At the HSE06 hybrid DFT level, oxygen vacancy with 2 incorporated fluorine atoms near the interface of amorphous HfO<sub>2</sub> on amorphous In<sub>3</sub>GaZn<sub>2</sub>O<sub>8</sub> (0.5 Å into the a-In<sub>3</sub>GaZn<sub>2</sub>O<sub>8</sub> from interface 2) (remark: one site in one model; the defect moves or rebonds away from this site; a lower structure may be missing; not checked against measurements) shows a passivation reaction energy (negative if exothermic) exchanging atoms with F2 molecules (Fermi level at mid-gap of amorphous In3GaZn2O8) of -4.50 eV and a passivation reaction energy (negative if exothermic) from 2 HF, releasing H2 (Fermi level at mid-gap of amorphous In3GaZn2O8) of 1.31 eV.
According to r²SCAN+rVV10, ZnEt2 adsorbed on bare GaN(10-10) (non-dissociative adsorption, θ = 0.55 nm⁻²) (remark: at best metastable, as a reacted form is lower in r2SCAN+rVV10) has a net Bader charge on the adsorbate of 0.05 e and a vacuum level shift on adsorption of -0.17 eV.
According to r²SCAN+rVV10 on rev-vdW-DF2 geometries, an ordered monolayer of the thiol C12H23F3S (R-SH → RS* + ½ H2, R = 12,12,12-trifluorododecyl) on unmodified copper (111) (areal density 3.64 nm⁻², 1-molecule supercell) (remark: not checked against measurements) has a work function of the uncoated surface of 4.95 eV.
At the rev-vdW-DF2//r²SCAN+rVV10 level, C5Me5H adsorbed on α-cristobalite SiO2(101) with 4.9 single silanols per nm² (non-dissociative adsorption, θ = 0.61 nm⁻²) (remark: the same calculation in r2SCAN+rVV10 missed its lab check) shows an adsorption energy (negative if bound) of -0.79 eV.
At the DFT-LDA level, Ta,N-codoped polar orthorhombic ZrO<sub>2</sub> (Pca2₁) with Ta on 3.12% of cation sites and N on 1.56% of anion sites (no applied stress, random alloy modelled by one Zr<sub>31</sub>TaO<sub>63</sub>N SQS, single-domain, axis convention: 1 the longest axis, 3 parallel to P on the fluorite-referenced branch) (remark: not checked against measurements) shows an elastic constant C44 of 87 GPa, an elastic constant C55 of 94 GPa and an elastic constant C66 of 131 GPa.
According to HSE06 (relaxed in HSE06), an O vacancy filled by one H in amorphous Ga<sub>2</sub>O<sub>3</sub> (remark: a learned potential made the glass; not checked against measurements) has a standard deviation over sites of the lowest single-hop barrier (charge +1, from H on metal to a hydroxyl) of 0.34 eV and a standard deviation over sites of the lowest single-hop barrier (charge +1, H moves among the metals) of 0.59 eV.
According to r²SCAN+rVV10, wurtzite AlN with 2.08% B on the cation sublattice (zero stress, one Al<sub>47</sub>BN<sub>48</sub> special quasirandom structure (SQS)) has a mean Born effective charge of Al (perpendicular to c) of 2.53 e, a mean Born effective charge of Al (along c) of 2.69 e, a mean Born effective charge of B (perpendicular to c) of 2.39 e, a mean Born effective charge of B (along c) of 2.34 e, a mean Born effective charge of N (perpendicular to c) of -2.53 e and a mean Born effective charge of N (along c) of -2.68 e.
According to scalar-relativistic CCSD(T), an isolated neutral Ge–I atom pair (lowest-energy electronic solution found, vs. two non-interacting atoms) (remark: not checked against measurements) has an interaction energy (1.4 Å apart) of 36.45 eV, an interaction energy (1.5 Å apart) of 23.83 eV, an interaction energy (1.6 Å apart) of 15.07 eV, an interaction energy (1.8 Å apart) of 4.775 eV, an interaction energy (2 Å apart) of -0.042 eV and an interaction energy (2.2 Å apart) of -2.129 eV.
At the rev-vdW-DF2//r²SCAN+rVV10 level, the reaction O-H* + MoO2Cl2 → O-MoO2Cl* + HCl (first ligand exchange) on hydroxylated monoclinic HfO2(001), with 7.6 bridging OH per nm² (1.06 nm² cell) (remark: not checked against measurements) shows an adsorption energy before reaction (negative if bound) of -1.66 eV, a reaction energy (from the separated reactants to the separated products) of -1.16 eV, a reaction energy (from the separated reactants to the adsorbed products, before desorption) of -1.52 eV and a desorption energy of the gaseous product of 0.36 eV.
According to HSE06-D3(BJ)//r²SCAN+rVV10, the reaction Si3H8(g) + H* → Si2H5* + SiH4(g) (exchange with a surface group; the molecule's Si atom gives one of its own H atoms to the leaving group, and takes the surface's) at a surface Ge atom on H-covered Ge(111) (1.25 nm² cell) (remark: not checked against measurements) has an activation barrier (from the adsorbed state) of 1.65 eV, a transition-state energy (relative to the separated reactants) of 1.15 eV, a reverse barrier (from the adsorbed products) of 2.07 eV and an overall barrier (largest rise from any state to a later one, desorption included) of 1.65 eV.
According to ωB97X-D3(BJ), gaseous GeOCl2⁺ (doublet, cation of: dichlorooxogermanium) has a Ge-O distance of 1.739 Å, a Ge-Cl distance (center to ligand) of 2.031 Å, a Cl-Ge-Cl angle of 126 degrees and a Cl-Ge-O angle of 117 degrees.
According to harmonic transition-state theory on rev-vdW-DF2, the reaction Al(Me-amd)Cl2* → Al(Me-amd)Cl* + Cl* on Al-terminated θ-CuAl2(001) (Me-amd: N,N'-dimethylacetamidinate) (remark: this method missed its lab check on barriers) has a log10 of the forward rate constant in s⁻¹ (200 °C) of 8.8, a log10 of the forward rate constant in s⁻¹ (300 °C) of 9.6, a log10 of the forward rate constant in s⁻¹ (400 °C) of 10.1, a log10 of the backward rate constant in s⁻¹ (300 °C, per site at unit coverages) of 9.0 and a log10 of the reaction probability per collision from the gas (300 °C) of 0.0.